{"compound": "Ir2Si", "space_group": "Fm-3m", "method": "r²SCAN", "V/N [Å³/atom]": 15}
{"compound": "K2Cr2PuS6", "space_group": "C2/m", "method": "r²SCAN", "V/N [Å³/atom]": 24}
{"compound": "Cs3Rb3CdI8", "space_group": "R-3m", "method": "r²SCAN+rVV10", "V/N [Å³/atom]": 54}
{"compound": "Rb3K3NiBr8", "space_group": "R-3m", "method": "r²SCAN+U+rVV10", "V/N [Å³/atom]": 38}
{"compound": "CsPu2F8", "space_group": "C2/m", "method": "r²SCAN", "V/N [Å³/atom]": 16}
{"compound": "CaLa7Mn8O24", "space_group": "Pm-3m", "method": "r²SCAN+U", "V/N [Å³/atom]": 12}
{"compound": "Sr2CaZn", "space_group": "P4mm", "method": "r²SCAN", "V/N [Å³/atom]": 39}
{"compound": "NiCuZnAl", "space_group": "P4mm", "method": "r²SCAN", "V/N [Å³/atom]": 12}